Simulation summary

## EuGe2-type CaSi₂, neutral silicon vacancy, 27-atom supercell
r²SCAN results
density of states N(E) averaged over approximately EF ± 0.4 eV: 0.268 states/eV per atom

## SiGeO4 (space group Cmmm), (100) surface, 6.1 Å film
PBEsol results
calculated Eg: 2.91 eV

## (100) Ge₂Si surface (space group Imma), H-capped slab of thickness 4.0 Å
PBEsol results
electron affinity: 2.90 eV

## wurtzite MgTe, indium-for-magnesium substitution, substituted fraction x = 1/18
PBE results
calculated largest Eg near the Fermi energy: 1.410 eV
calculated occupied-unoccupied gap: 0.000 eV
expt.: undoped MgTe (β, wurtzite, P63mc): band gap 3.49 eV (direct)

## Ge₃SiC (space group R3m), aluminum-for-silicon substitution (site 1 of 2), substituted fraction x = 1/8
PBEsol results
remark: doubtful
total magnetic moment per cell: 0.299 Bohr magnetons
maximum site-projected spin moment: 0.015 Bohr magnetons

## ordered Si₀.₃₇₅Ge₀.₆₂₅ (space group P4̄3m), arsenic-for-silicon substitution, substituted fraction x = 1/12
PBE results
substitution energy E_sub: 0.51 eV

## ordered Sn₀.₁₂₅Si₀.₃₇₅Ge₀.₅ (space group Cm), aluminum-for-silicon substitution (site 1 of 3), substituted fraction x = 1/12
r²SCAN+SOC results
remark: doubtful: it includes the strain energy of another functional's geometry
substitution energy E_sub: 0.18 eV

## ordered AlP₀.₅As₀.₅ (space group P4̄m2), germanium-for-arsenic substitution, substituted fraction x = 1/8
PET-MAD-S 1.6 (machine-learned potential) results
substitution energy E_sub: 2.18 eV